Compound; Symmetry; Theory; Fröhlich coupling constant α of the more strongly coupled carrier (r2SCAN phonons)
monoclinic LiMgInTe3; Cc; r²SCAN's bands and phonons, by Fröhlich's formula; 1.1
MgB4; Pnma; r²SCAN's bands and phonons, by Fröhlich's formula; 0.7